First-principles data

cubic magnesium peroxide, -1.5% biaxial strain in the (001) plane, other dimensions held by PBEsol+D3(BJ) -> εs 6.2
CaGeTe2 [C2/m] by GGA-PBEsol -> εs 40.7
CaPb4Se3S2 [#8] by GGA-PBEsol (remark: doubtful) -> εs 73.0
In2LuAlSe5S [#1] by GGA-PBEsol (remark: doubtful) -> εs 22.1
CsLuO2 [#194], on the lattice of RbLuO2 by r²SCAN+D3(BJ)-ATM -> εs 13.2
ordered Mg2Sn0.5Ge0.5O4 [#216] by r2SCAN meta-GGA -> εs 8.9
ordered Mg0.5Zn0.5S0.5Se0.5 [#115] by N12 -> εs 8.2
ordered Mg0.25Zn0.75S0.75Te0.25 [#38] by GGA-PBEsol (remark: doubtful) -> εs 9.3
Al2AsP [C222] by GGA-PBEsol -> εs 11.0
calcium orthogermanate (Ca2GeO4) [#55] by r2SCAN meta-GGA -> εs 37.7
ScBiSbInO6 [R3], at 4 GPa by r2SCAN meta-GGA -> εs 19.5
CdBeZn2S4 [#156] by GGA-PBEsol -> εs 8.9
RbAuS2 [#127] by r2SCAN meta-GGA -> εs 8.2
Ag3SF [#146] by GGA-PBEsol (remark: doubtful) -> εs 14.0
PbH4O2BrCl [#8] by GGA-PBEsol -> εs 7.8
ordered LiBa0.5Ca0.5Sb0.75As0.25 [#8] by GGA-PBEsol (remark: doubtful: it relaxed to a cell whose proportions differ from the given one's by over 8%) -> εs 24.0
Lu2In2GaN5 [#166] by r²SCAN+D3(BJ) -> εs 40.4
K2BeGeTe4 [I-4], +1% biaxial strain in the (001) plane by GGA-PBEsol -> εs 14.5
TlHF2 [#166] by r2SCAN meta-GGA (remark: doubtful: two programs disagree under PBEsol) -> εs 21.8
HP3-silicon disulfide by r²SCAN+D3(BJ)-ATM -> εs 7.2
YBiS3 [P21/m] by GGA-PBEsol (remark: doubtful) -> εs 26.8
La2LuAlS6 [#146] by r2SCAN meta-GGA -> εs 20.0
ordered In0.8Al0.2P [#119] by GGA-PBEsol (remark: doubtful) -> εs 13.5
ordered ZnS0.4Te0.6 [#119] by GGA-PBEsol (remark: doubtful) -> εs 11.1
ordered In2S2Te0.5Se0.5 [#44] by r2SCAN meta-GGA -> εs 7.8
Cu2CdHfSe2Te2 [#42], -0.5% biaxial strain in the (001) plane by GGA-PBEsol (remark: doubtful) -> εs 13.7
Sr2CdSe2F2 [P-4m2] by GGA-PBEsol -> εs 11.8
CsAuSe3 [C2/c], +1.2% shear strain between [001] and [010] by GGA-PBEsol (remark: doubtful) -> εs 12.1
ordered Mg0.25Cd0.75S0.75Se0.25 [#156], +2.4% biaxial strain in the (0001) plane, other dimensions held by GGA-PBEsol (remark: doubtful) -> εs 9.8
ordered Sn0.5Ge2Si0.5N4 [#160] by GGA-PBEsol -> εs 16.8
SnCO2Cl [C2/m] by GGA-PBEsol -> εs 13.8
BaGaAlS4 [P4/nbm] by r2SCAN meta-GGA -> εs 8.0